We ran LDA on In5PBi2Sb2 (space group R3m) and found that its volume per atom is 33.0 Å^3/atom.
When BiNbBaO6 (space group P312, no. 149) is calculated with HSE06, the bulk modulus K is 83 GPa.
We ran PBEsol on NiCuSb (space group P4/nmm, no. 129) and found that its lowest optical phonon frequency at Γ (imaginary shown as negative) is 94.94 cm-1, its ρph(300 K) in the ab plane is 13.67 μΩ cm, its c-axis electron-phonon resistivity at 300 K is 13.06 μΩ cm, its dimensionless electron–phonon coupling λel-ph is 0.347 and its mean free path of electrons at 300 K is 7.392 nm.
We ran HSE06 on reidite (zirconium silicate) and found that its computed energy band gap is 5.95 eV. In experiments on ZrSiO4 (phase not stated), the band gap is 6.5 eV (approximate).
When V4PdZn (space group P4/mmm) is calculated with HSE06, the N(E) within ~0.2 eV of EF is 0.678 states/eV per atom.
We ran r2SCAN on Pt2MoTa (space group Cmmm, no. 65) and found that its N(E) within ~0.2 eV of EF is 0.663 states/eV per atom, its Fermi-surface average of vF is 4.053 10⁵ m/s, its directionally averaged bare plasma frequency is 5.194 eV and its ρ0λ averaged over transport directions is 10.39 10⁻¹⁶ Ω m².
We ran PBEsol on LiPbCl3 (space group Pm) (remark: without LO-TO splitting) and found that its top zone-centre optical mode is 348 cm-1.
We ran r2SCAN on Zn2V (space group P6/mmm, no. 191) (using the VCu2 cell parameters) and found that its intraband plasma energy for polarisation parallel to the c axis is 7.071 eV, its ρ0λ averaged over transport directions is 10.15 10⁻¹⁶ Ω m², its ρλ figure of merit for basal-plane transport is 18.91 10⁻¹⁶ Ω m² and its c-axis resistivity–mean free path product is 5.266 10⁻¹⁶ Ω m².